Computed values

Al<sub>3</sub>InP<sub>2</sub>Sb<sub>2</sub> [Cm, #8] by SCAN0 => calculated band gap 2.15 eV